DFT results

AlN [P63mc], C on Al's site at the threading edge (a-type) dislocation, Burgers vector 1/3⟨11-20⟩, line along [0001], glide plane (1-100), core structure: 4 ring, one defect per 10.0 Å of line / r²SCAN / nearest-neighbor distance of C at the dislocation core, charge state +1: 1.31 Å / Löwdin atomic charge of C at the dislocation core (defect charge state +1): 0.44 e / distance r from the core center, most stable site, charge state +1: 2.6 Å / excess Voronoi volume, in the undecorated dislocation core, of the lowest-energy site for defect charge +1: -0.8 %